Calculated properties

When the reaction O-Ta(NMe2)4* → O-TaH(NMe2)3* + MeN=CH2 (β-hydride elimination; following O-H* + Ta(NMe2)5 → O-Ta(NMe2)4* + HNMe2; the grafted Ta is bonded to one O of the surface) on OH-terminated α-cristobalite SiO2(101) with 4.9 OH nm⁻² as single silanols (1.63 nm² supercell) is calculated with r2SCAN+rVV10 (remark: the saddle may be that of another motion), the saddle-point distance R(Ta···H) of the bond formed in the reaction is 1.81 angstrom, the TS bond length of the scissile C-H bond is 2.29 angstrom and the TS bond length of the scissile Ta-N bond is 2.58 angstrom.
We ran DFT-PBEsol on Mg,W-codoped polar orthorhombic ZrO2 (Pca2₁) with 3.12% Mg and 3.12% W on the cation sites (stress-free cell, one SQS of composition Zr30MgWO64, uniform +P to -P reversal, polar ↔ spacer layers) (remark: not checked against measurements; another path to the same state is lower) and found that its ΔE_sw (switching barrier) is 85.8 meV per formula unit.
We ran rev-vdW-DF2 on r2SCAN+rVV10 geometries on single Fe atom on suspended monolayer h-BN with a six-atom nanopore (one ring missing), 6 rim atoms each saturated by one H (remark: not checked against measurements; assumes that the spin changes freely) and found that its trans-sheet penetration energy barrier measured from the as-landed position is 0.22 eV.
We ran LAK on r2SCAN geometries on an O atom (bonded to 4 In and 1 Zn; 3.05 Å from the defect) at an O vacancy holding one H (charge -1; as H on metal; the missing O was bonded to 2 In, 1 Ga and 1 Zn; nearest metals Zn at 1.8 Å, Ga at 2.0 Å, In at 2.2 Å, In at 2.6 Å and In at 3.3 Å) in amorphous In-Ga-Zn-O (In:Ga:Zn = 3:2:1) (remark: such values missed their lab check; a learned potential made the glass; it may ionize in a larger cell; metals trap two of the electrons, and in HSE06 such forms are almost never as stable as charge +1; includes a lasting rearrangement of the glass) and found that its C_Q (e²qQ/h) of ¹⁷O is -2.07 MHz.
When a W atom (in Cl4W; bonded to 4 Cl, and to 3 Pt of the surface) of the adsorbed product of the step WCl5 → WCl4* + Cl* on clean Pt(111) (θ = 0.94 nm⁻²) is calculated with RPBE ΔSCF on r2SCAN+rVV10 geometries (remark: not checked against measurements; the program warned about the relaxation's electronic state; the product may have lower forms; less sure for a transition metal in a compound), the XPS chemical shift of W 4f7/2 vs. W bonded to 6 F in WF6(g) (adsorbate-free surface work function added) is -6.72 eV.
We ran DFT-r2SCAN on a Zn atom (bonded to 4 O at 1.96 to 2.01 Å) (the higher in coupling of 2 such) in amorphous oxide of Ga and Zn in the atomic ratio 1:5 (quenched sample no. 7, free of defects) (remark: such values missed their lab check; a learned potential made the glass) and found that its ⁶⁷Zn quadrupole coupling constant (C_Q) is 19.2 MHz and its quadrupolar asymmetry parameter η_Q is 0.17.
We ran HSE06-D3(BJ)//r2SCAN+rVV10 on the reaction La(acnac)* + F* + Hacnac(g) → La(acnac)2* + HF(g) (acnac = 4-iminopent-2-en-2-olate) at a top La atom (originally bonded to 9 F) on (0001) surface of LaF3 (1.33 nm² surface cell) (remark: not checked against measurements; a state may be metastable) and found that its energy of reaction for ligand uptake is 0.38 eV.
We ran optB88-vdW on rev-vdW-DF2 geometries on an ordered monolayer of the carboxylic acid C13H26O2 (R-COOH → RCOO* + ½ H2, R = dodecyl) on bare Ir(111) (4.49 molecules per nm², 2 per cell) (remark: not checked against measurements; a thicker slab probably binds a little more strongly) and found that its energy change per molecule on reaction of the gas with the uncoated surface (negative if energy is released) is -2.23 eV.
When a V_O carrying 2 extra H atoms near the amorphous Al2O3/single-layer WSe2 interface (1.7 Å from interface 1 on the amorphous Al2O3 side) is calculated with r2SCAN+rVV10 (remark: one site in one model; includes a wider rearrangement of the stack; the same calculation in HSE06 missed its lab check), the trap energy above the valence band of 1L WSe2, +2/0 transition is 0.51 eV.
We ran rev-vdW-DF2 on the reaction MoF6* → MoF5* + F* on Si-terminated Mo3Si(110) precovered with 17.7 Mo per nm² (1.35 nm² cell) (remark: this method missed its lab check on clean surfaces' barriers; no saddle, as the path falls straight to the products) and found that its highest energy on the proposed pathway, relative to the vapour-phase reactant is -5.54 eV.
When one impact of a neutral 25 eV Cl atom on clean TiN(100) (perpendicular impact, aimed 1.08 Å laterally from a surface N at the very top and 1.12 Å from a Ti atom 0.2 Å beneath the top, 0 K slab, at the instant of greatest force on the projectile) is calculated with DFT-r2SCAN (remark: not checked against measurements; one trajectory, not a mean), the PE vs. resting slab + distant projectile is 11.15 eV.
We ran LC-ωPBE-D3(BJ)/SMD//B3LYP-D4 on the aqueous reaction of the OH⁻ ion with GeF3–OSi(OH)3 (a molecular model of germanium silicate) to cleave the Ge–O linkage (microsolvated by 3 extra waters, 1 mol/L etchant, associative route) (remark: this method missed its lab check) and found that its G_rel of the 5th intermediate (adduct, T = 25 °C, referenced to separated reactants) is -101.5 kJ mol⁻¹, its ΔG(TS6, Ge–O cleavage) vs. separated reactants at 25 °C is -97.7 kJ mol⁻¹ and its product-complex free energy at 25 °C, referenced to the free reactants is -119.2 kJ mol⁻¹.
We ran ωB97X-D3(BJ) on MoO2F2 + Si2Cl6 → MoO2(SiCl3)F + SiCl3F (silylation, gas phase) (remark: a species has a lower, rearranged form) and found that its reaction entropy change ΔS at 298 K and a pressure of 1 bar is 18.0 J/(mol K) and its ΔZPE of reaction is 0.3 kJ mol⁻¹.
When a hafnium-site vacancy adjacent to hydrogen in an interstitial position in monoclinic hafnium dioxide (total magnetic moment 0 μB for q = +1 and 1 μB for q = 0, metastable configuration at q = +1) is calculated with HSE06 + one-dimensional multiphonon theory (remark: may be a broken-symmetry spin state; the host also self-traps holes; from an extrapolated curve; such values missed their lab check badly, and real capture can be far faster), the direct NMP hole capture cross section, 300 K, charge state 0 is 4.7e-16 cm², the direct NMP hole capture cross section, 150 K, charge state 0 is 4.3e-17 cm², the direct NMP hole capture cross section, 450 K, charge state 0 is 1.4e-15 cm², the nonradiative hole capture coefficient at 300 K, direct multiphonon emission, for a centre initially in charge state 0 is 3.1e-09 cm³/s and the E_a of the hole-capture cross-section σ_p(T) around 300 K (initial charge state q = 0) is 0.08 eV.
When ordered Li-for-Ru substitution (1 per 16 Ru sites) in ruthenium metal in P63/mmc, No. 194 (charge-neutral Ru15Li cell with P-6m2 symmetry, under [0001] uniaxial tensile stress, remaining stresses zero) is calculated with DFT-r2SCAN (remark: run without spin, though a magnetic state lies lower at the highest stress), the strain perpendicular to both the pulling direction and [2-1-10] at 15% axial extension is -2.8 %, the strain perpendicular to both the pulling direction and [2-1-10] at 17.5% axial extension is -3.1 % and the strain perpendicular to both the pulling direction and [2-1-10] at 20% axial extension is -3.6 %.
When HCl-induced splitting of GaCl2(H2O)-OGa(OH)2(H2O) (Ga2O3 model cluster) at its Ga–O bond under aqueous conditions (via initial addition of the incoming ligand to the metal, 1 M etchant as a preformed complex, 3 added explicit waters) is calculated with B3LYP-D4/C-PCM (remark: this method missed its lab check; the metal has fewer neighbors than in many solids, so may react far more easily than its film; the metal may hold too few waters; ωB97M-V's barriers on metals are below measured ones; forms with a further bridge, which can be much lower, were left out), the free energy rise between the two structures that determine the ωB97M-V barrier (25 °C) is 29.8 kJ mol⁻¹.